First-principles data

- clean TiN(100) surface, bis(ethylbenzene)molybdenum adsorbed on a full inhibitor layer of butylphosphonic acid (bound by BuPO3H2 → PC4H10O3* + ½ H2; 5.6 per nm²), in-plane cell area 1.78 nm²: rev-vdW-DF2//r2SCAN+rVV10 (remark: not checked against measurements) molecular adsorption energy (negative if bound) -0.47 eV